Calculated properties

Ba solute in Cu at 750 K by r2SCAN meta-GGA -> free energy of grain boundary segregation -2.25 eV, minimum segregation energy -2.83 eV, misfit volume ΔV 25.4 Å3